First-principles data

* zinc blende boron nitride(110) surface, 7.6 Å thick film: GGA-PBE CBM depth below vacuum 4.16 eV [experimental value: BN (cubic, F-43m): electron affinity = -0.3 eV]